alpha-FeBiO3 | r²SCAN | cutoff MFP giving half of the total lattice thermal conductivity at 300 K by the BTE with the r2SCAN meta-GGA 35.4 nm | four-phonon contribution to the total scattering rate of heat-carrying phonons at 300 K (BTE, r2SCAN) 16.8 %
Y2SiTe in R-3m, rhombohedral | r2SCAN+rVV10 | cutoff MFP giving half of the total lattice thermal conductivity at 300 K by the BTE with the r2SCAN meta-GGA 45.6 nm | four-phonon contribution to the total scattering rate of heat-carrying phonons at 300 K (BTE, r2SCAN) 13.0 %
kesterite-type ZnCu2GeTe4 | r2SCAN+rVV10 | cutoff MFP giving half of the total lattice thermal conductivity at 300 K by the BTE with the r2SCAN meta-GGA 151.6 nm | four-phonon contribution to the total scattering rate of heat-carrying phonons at 300 K (BTE, r2SCAN) 16.0 %
FeY2SbO7 in Imma, orthorhombic | r²SCAN | cutoff MFP giving half of the total lattice thermal conductivity at 300 K by the BTE with the r2SCAN meta-GGA 12.5 nm | four-phonon contribution to the total scattering rate of heat-carrying phonons at 300 K (BTE, r2SCAN) 15.8 %
Hf3PtN in Cmcm | r²SCAN | cutoff MFP giving half of the total lattice thermal conductivity at 300 K by the BTE with the r2SCAN meta-GGA 24.7 nm | four-phonon contribution to the total scattering rate of heat-carrying phonons at 300 K (BTE, r2SCAN) 7.8 %
Hg2CuBSe4 in I-4, tetragonal | r²SCAN | cutoff MFP giving half of the total lattice thermal conductivity at 300 K by the BTE with the r2SCAN meta-GGA 23.8 nm | four-phonon contribution to the total scattering rate of heat-carrying phonons at 300 K (BTE, r2SCAN) 26.8 %
Sm5Pt2Te2 in Cmce | r²SCAN | cutoff MFP giving half of the total lattice thermal conductivity at 300 K by the BTE with the r2SCAN meta-GGA 11.2 nm | four-phonon contribution to the total scattering rate of heat-carrying phonons at 300 K (BTE, r2SCAN) 10.3 % | lattice thermal conductivity enhancement on isotopic purification at 300 K (r2SCAN) 0.44 %
Ba2MnS3 in Pnma | r2SCAN+rVV10 | cutoff MFP giving half of the total lattice thermal conductivity at 300 K by the BTE with the r2SCAN meta-GGA 41.6 nm | four-phonon contribution to the total scattering rate of heat-carrying phonons at 300 K (BTE, r2SCAN) 4.7 %
CoCaBaN2 in C2/m, monoclinic | r²SCAN | cutoff MFP giving half of the total lattice thermal conductivity at 300 K by the BTE with the r2SCAN meta-GGA 42.6 nm | four-phonon contribution to the total scattering rate of heat-carrying phonons at 300 K (BTE, r2SCAN) 5.4 %
Al4BaO7 in Pnma, orthorhombic | r²SCAN | cutoff MFP giving half of the total lattice thermal conductivity at 300 K by the BTE with the r2SCAN meta-GGA 2.3 nm | four-phonon contribution to the total scattering rate of heat-carrying phonons at 300 K (BTE, r2SCAN) 10.9 %
AuY2Te in Cmcm, orthorhombic | r2SCAN+rVV10 | cutoff MFP giving half of the total lattice thermal conductivity at 300 K by the BTE with the r2SCAN meta-GGA 15.5 nm | four-phonon contribution to the total scattering rate of heat-carrying phonons at 300 K (BTE, r2SCAN) 10.4 %
Ga2Sc4O in I4/mmm, tetragonal | r²SCAN | cutoff MFP giving half of the total lattice thermal conductivity at 300 K by the BTE with the r2SCAN meta-GGA 21.2 nm | four-phonon contribution to the total scattering rate of heat-carrying phonons at 300 K (BTE, r2SCAN) 14.1 %
Cu3Se2S in Cmcm, orthorhombic | r²SCAN | cutoff MFP giving half of the total lattice thermal conductivity at 300 K by the BTE with the r2SCAN meta-GGA 10.8 nm | four-phonon contribution to the total scattering rate of heat-carrying phonons at 300 K (BTE, r2SCAN) 32.5 %
MoYO3 in Pnma, orthorhombic | r²SCAN | cutoff MFP giving half of the total lattice thermal conductivity at 300 K by the BTE with the r2SCAN meta-GGA 8.3 nm | four-phonon contribution to the total scattering rate of heat-carrying phonons at 300 K (BTE, r2SCAN) 19.6 %
Mn3LiI8 in R-3m, rhombohedral | r2SCAN+rVV10 | cutoff MFP giving half of the total lattice thermal conductivity at 300 K by the BTE with the r2SCAN meta-GGA 11.1 nm | four-phonon contribution to the total scattering rate of heat-carrying phonons at 300 K (BTE, r2SCAN) 10.2 %
Sc3AlN2 in P63/mmc | r²SCAN | cutoff MFP giving half of the total lattice thermal conductivity at 300 K by the BTE with the r2SCAN meta-GGA 23.1 nm | four-phonon contribution to the total scattering rate of heat-carrying phonons at 300 K (BTE, r2SCAN) 7.4 %